DFT results

## Al3VO4Cl4 (Fmm2)
rVV10 results
isotropic shear modulus μ (Hill approximation): 33.88 GPa
aggregate Young's modulus Y (VRH): 83.22 GPa
maximum spin magnetic moment on a single atom: 1.569 Bohr magnetons
polycrystalline Poisson's ratio ν (Hill average): 0.228